Simulation summary

HISS predicts that a Si dangling bond (backed by one Ge, one O and one Si) near the interface of SiO2 on Si0.5Ge0.5(001) strained to Si (0.7 Å into the Si0.5Ge0.5 from interface 2, total charge -1, reaction: Si-H + H in a bond of the channel → bare Si + H2) (remark: one path at one site in one model; the bonds that change differ from those named; the products have a lower arrangement; the same calculation in HSE06 missed its lab check) has an energy of the final state relative to the neutral dangling bond alone, H2 in the gas and an electron at the conduction edge of Si0.5Ge0.5 of 0.74 eV.